Task: estimate the PBEsol result for tetragonal Ga2AlNAs2 (I-4m2).
Answer: lowest optical-branch frequency at the BZ center (negative for an imaginary mode) 70.83 cm⁻¹

Task: estimate the PBEsol result for cubic Ti4CN3 (Pm-3m) (P = 5 GPa).
Answer: lowest optical-branch frequency at the BZ center (negative for an imaginary mode) 284.6 cm⁻¹

Q: What does PET-OMAD-S (machine-learned potential) give for orthorhombic V4Si3Ge (Pmmm)?
A: The lowest optical-branch frequency at the BZ center (negative for an imaginary mode) is -58.32 cm⁻¹.

Task: estimate the MACE-MPA-0 (machine-learned potential) result for rhombohedral CsLiNb2S6 (R32).
Answer: lowest optical-branch frequency at the BZ center (negative for an imaginary mode) -153.1 cm⁻¹

Task: estimate the PBE result for monoclinic Zr3GeO8 (C2/m).
Answer: lowest optical-branch frequency at the BZ center (negative for an imaginary mode) 61.10 cm⁻¹, relative permittivity ε_r (electronic contribution, averaged over directions) 5.073 and directionally averaged long-wavelength refractive index 2.252

Q: What does PET-OMAD-S+D3(BJ) (machine-learned potential) give for orthorhombic InAlPSb (Pmm2) (-2% [001] uniaxial strain)?
A: The lowest optical-branch frequency at the BZ center (negative for an imaginary mode) is 54.66 cm⁻¹.

Task: estimate the optB88-vdW result for hexagonal WS2 (P63/mmc) ((0001)-plane biaxial strain: +3.6%).
Answer: lowest optical-branch frequency at the BZ center (negative for an imaginary mode) 27.17 cm⁻¹

Task: estimate the MACE-MPA-0 (machine-learned potential) result for hexagonal ThAu2 (P6/mmm).
Answer: lowest optical-branch frequency at the BZ center (negative for an imaginary mode) 49.44 cm⁻¹

Q: What does PBE give for InGaAlN3 (P3m1) (+0.75% biaxial strain in the (11-20) plane)?
A: The lowest optical-branch frequency at the BZ center (negative for an imaginary mode) is 104.8 cm⁻¹, the relative permittivity ε_r (electronic contribution, averaged over directions) is 8.122 and the directionally averaged long-wavelength refractive index is 2.850.

Q: What does PET-OMat-S (machine-learned potential) give for tetragonal NaAgSe (P4/nmm)?
A: The lowest optical-branch frequency at the BZ center (negative for an imaginary mode) is 50.37 cm⁻¹.

Task: estimate the MEAM (force field) result for hcp Ni (P63/mmc) (-1.6% [1-100] uniaxial strain).
Answer: lowest optical-branch frequency at the BZ center (negative for an imaginary mode) 155.5 cm⁻¹

Q: What does SevenNet-0 (machine-learned potential) give for WO2 (P21/c) (on the lattice of TiO2) (remark: doubtful: this method may have relaxed the cell to another structure than the given one)?
A: The lowest optical-branch frequency at the BZ center (negative for an imaginary mode) is 256.8 cm⁻¹.

Q: What does MACE-MPA-0 (machine-learned potential) give for monoclinic InLiS (C2/m)?
A: The lowest optical-branch frequency at the BZ center (negative for an imaginary mode) is -160.8 cm⁻¹.

Task: estimate the PET-OMAD-S (machine-learned potential) result for orthorhombic Pt3Zn3GaSn (Amm2).
Answer: lowest optical-branch frequency at the BZ center (negative for an imaginary mode) 29.34 cm⁻¹

Q: What does PBEsol give for trigonal Ga2PAs (P3m1) (strained +3% in shear between [11-20] and [1-100])?
A: The lowest optical-branch frequency at the BZ center (negative for an imaginary mode) is 62.64 cm⁻¹.

Q: What does SevenNet-0 (machine-learned potential) give for Pb2HfNbO6 (I4mm)?
A: The lowest optical-branch frequency at the BZ center (negative for an imaginary mode) is -34.90 cm⁻¹.